DFT results

At the SG4 level, BaCaIr2Ge6 in Amm2 shows a density of states within about 0.2 eV of the Fermi energy of 0.371 states/eV per atom.
According to WC, K2PtS2 in Immm has a ΔEf of -1.0 eV/atom.
According to PET-OMAD-S (machine-learned potential), Al5As4P in I-4 (remark: without LO-TO splitting) has a highest phonon wavenumber at q = 0 (without LO–TO splitting) of 402 1/cm.
At the GGA-PBEsol level, Al2CaO6Zr in R3 (remark: without LO-TO splitting) shows a highest phonon wavenumber at q = 0 (without LO–TO splitting) of 735 1/cm.
According to OFR2, As2Ge2NbZr in P4mm has a cell volume per atom of 18 Å3/atom.
According to r²SCAN, MnFe2Si in Fm-3m (+1.6% biaxial strain in the (110) plane) (remark: doubtful) has a strain energy of 36.54 meV/atom and a direction-averaged in-plane stress σip (positive for tension) of 1.943 GPa.
According to GGA-PBEsol, CaSr2 in R-3m has a cell volume per atom of 48 Å3/atom.
According to GGA-PBEsol, Ag2RuSc3 in P4/mmm (+2% uniaxial strain along [001]) has a density of states within about 0.2 eV of the Fermi energy of 0.732 states/eV per atom, a strain energy of 2.038 meV/atom and a tension-positive uniaxial stress of 1.442 GPa.